At the r2SCAN on r2SCAN+rVV10 geometries level, a free-standing (111) film of 6 cation layers cut from polar orthorhombic (Pca21) Hf0.5Zr0.5O2 (polar axis c, Hf and Zr in alternate planes, 1×2 cell, with 2 × (OH⁻ added on the positive face and H⁺ added on the negative face), doped with 2 Y for Hf and 1 O vacancy per 91 Å² cell, dopants in the outermost cation layer at the polarization's negative face) (remark: not checked against measurements; includes a lasting rearrangement of the host) shows an energy to dissolve bixbyite Y2O3 in the host and precipitate monoclinic HfO2 of -0.715 eV per Y.